First-principles data

## UO₂(SeO₃) (uranyl selenite) [P2₁/m]
r²SCAN+rVV10 results
nearest neighbours (Se–O): 1.72 Å
nearest neighbours (U–O): 1.77 Å

## barium iron niobium oxide (Ba₃FeNb₂O₉) [C2/m]
r²SCAN+U results
nearest neighbours (Nb–O): 1.92 Å
nearest neighbours (Fe–O): 2.13 Å
nearest neighbours (Ba–O): 2.88 Å

## SrMoO3 [P-1]
r²SCAN+U results
nearest neighbours (Mo–O): 1.99 Å
nearest neighbours (Sr–O): 2.53 Å

## zinc tungsten nitride (ZnWN₂) [P6₃mc]
DFT-r2SCAN results
nearest neighbours (Zn–N): 1.88 Å
nearest neighbours (W–N): 2.08 Å